First-principles data

SevenNet-l3i5 (machine-learned potential) run on CoAuCu2Sn4 in P3m1 finished: volume per atom = 19.6 Å³ per atom